## InF3(01-12) slab, reaction In(acnac)3* → In vacancy + In(acnac)3(g) (acnac = 4-iminopent-2-en-2-olate) at a top In atom (originally bonded to 6 F), periodic surface cell, 1.17 nm² in area
r²SCAN+rVV10 results
remark: not checked against measurements; a state may be metastable; crowded by its periodic images
ΔE_des of the etch product: 3.75 eV

## the W adatom on Si-terminated C11b WSi2(112), top atoms shifted to the lowest form found in the cut's own cell
r²SCAN + transition-state theory with r²SCAN vibrations results
remark: this method missed its lab check on pure metals' adatoms; its lowest form is W on Si's site plus Si adatom; a lower path may exist; may depend on the cell's size; uses lower magnetic states in which it wasn't relaxed; this form of the face wouldn't be stable in equilibrium; may not be converged with the cell's size
log10 of the surface mass-transport diffusivity δD (cm³/s) at 100 °C across [11-1], stoichiometric crystal: -61.6
log10 of the surface mass-transport diffusivity δD (cm³/s) at 300 °C across [11-1], stoichiometric crystal: -42.7
log10 of the surface mass-transport diffusivity δD (cm³/s) at 400 °C across [11-1], stoichiometric crystal: -37.5

## hydrogen interstitial defect in a-In-Hf-O, In/Hf = 5/1, charge -1, hydroxyl O bonded to Hf at 2.28 Å and In at 2.43 and 2.57 Å, next O at 2.11 Å from H
r²SCAN results
remark: a learned potential made the glass; this method's wavenumbers just missed their lab check
calculated harmonic O-H stretch frequency: 3690 cm⁻¹
R_O-H: 0.969 Å
QTAIM charge of H: 0.56 e

## wurtzite GaN (P6_3mc, no. 186), Na_Ga defect, charge -2, C3v symmetry, local vibrational mode: the 5th highest of 7, 2-fold degenerate, in a phonon gap
r²SCAN results
remark: its lab check passed, but had no case like this
harmonic frequency: 508 cm⁻¹

## V (Im-3m), B trapped at a vacancy
RPBE on rescaled r²SCAN geometries results
remark: not checked against measurements; run without spin, though r2SCAN would give the crystal moments
log10 of the vacancy concentration per host atom required to trap 50% of the B at 100 °C: -28.7
log10 of the vacancy concentration per host atom required to trap 50% of the B at 400 °C: -16.1
log10 of the vacancy concentration per host atom required to trap 50% of the B at 800 °C: -10.3

## Cl in hcp Ru at the symmetric tilt grain boundary with boundary plane (11-24) and rotation axis [1-100], solute at the Ru site with the most free volume, 1 atom per 0.65 nm²
r²SCAN results
remark: this method missed its lab check
energy change on moving the solute from a substitutional site in bulk Ru to the segregation site: -1.77 eV

## Ta3N5 with an amorphous structure, reaction Ta-N + HBr → Ta-Br + H-N of one molecule with one Ta-N bond, one Ta–N bond, d = 2.06 Å, picked to give a low TS energy, attacked Ta with CN(N) = 6, leaving N with CN(Ta) = 3, angles to the bond 103° and 119°, before the molecule approaches
r²SCAN+rVV10 results
remark: a learned potential made the glass
q_Bader(attacked Ta): 2.61 e
QTAIM charge of the leaving N atom: -1.53 e

## substitutional F at the O site in amorphous InGaZnO4, site: O, original neighbors: In 2.06 Å, Zn 2.16 Å, In 2.21 Å, In 2.24 Å
HSE06 results
remark: a learned potential made the glass; not checked against measurements; one site in one model
Fermi level, counted upwards from the conduction band minimum, at which the ion takes two electrons and parts into a neutral O vacancy and a distant ion (charge +1): 0.26 eV

## antipolar orthorhombic (Pbca) ZrO2 with Ca on 6.25% of the cation sites and compensating vacancies on 3.12% of the O sites, clamped to the polar phase's (001) plane at 0% biaxial strain, in its own lowest orientation, one quasi-random Zr30Ca2O62 cell
r²SCAN results
remark: not checked against measurements
calculated E_gap (counting any defect levels): 4.00 eV

## monoclinic HfO2, (W_Hf–Sc_Hf) defect complex, charge 0, spin 1/2, about C1 symmetry, nucleus: Sc with 7 O at 2.05 to 2.31 Å, part of the defect, 3.26 Å from the atom with the most spin
DD-PBE0 on HSE06 geometries results
integrated spin magnetization in the atom's Voronoi volume: 0.002 electrons

## zinc-blende GaAs (F-43m), As on Ga's site next to Te on As's site, charge 0, spin 1/2, about C3v symmetry, nucleus: As with 4 Ga at 2.45 to 2.46 Å, 6.15 Å from the atom with the most spin, mean of 6 alike
PBEsol on HSE06 geometries results
remark: rough, as it's sensitive to the k-mesh
quadrupole coupling constant e²qQ/h of ⁷⁵As: 6.83 MHz

## oxygen-vacancy–chlorine complex near the interface of an amorphous HfO2 film on amorphous InGaZnO4, 0.0 Å from interface 1 on the amorphous HfO2 side
HSE06 results
remark: one site in one model; includes a wider rearrangement of the stack; a lower structure may be missing; not checked against measurements
energy of reaction for passivation, atoms referenced to Cl2 molecules, Fermi energy at midgap of a-InGaZnO4 (negative = exothermic): -0.92 eV
reaction energy for passivating the defect with HCl and liberating 1/2 H2, Fermi level at the middle of the amorphous InGaZnO4 band gap (exothermic negative): 0.06 eV